compound	system	method	remark	shortest bond length Pd-Pd [Å]	longest bond length Pd-Pd [Å]	bond length Pd-Al (to the adsorbate) [Å]
bare Pd(111) slab	surface Pd atom (bonded to 9 Pd, and to Al of the adsorbate; level with the adsorbate-free surface's top heavy atom; one of 2 alike) beside the adsorbed product of the step AlMe3 → AlMe2* + Me*, coverage 0.95 per nm²	r2SCAN+rVV10	the product may have lower forms	2.72	2.85	2.40